DFT results

| Crystal | Space group | Method | Result |
|---|---|---|---|
| CsClF | Pbam, No. 55 | r2SCAN+rVV10 | calculated density 2.92 g/cm³; cohesion energy 2.98 eV atom⁻¹ |
| K2Te3 | Pnma | r2SCAN+rVV10 | E_form -0.86 eV atom⁻¹ |